hexagonal GaN, complex formed by iron substituting for gallium and interstitial lithium (Fe_Ga–Li_i), charge +1, spin 5/2, about Cs symmetry, nucleus: Ga with 4 N at 1.94 to 1.95 Å, 3.2 Å from the atom with the most spin, mean of 2 alike / r2SCAN on HSE06 geometries (remark: the isotropic part lacks core polarization; in a test radical the isotropic part was over 25% off the all-electron value) / ⁶⁹Ga isotropic hyperfine coupling 7.42 MHz / Ga-69 dipolar hyperfine constant A_dip (A∥ = A_iso + 2A_dip) 1.04 MHz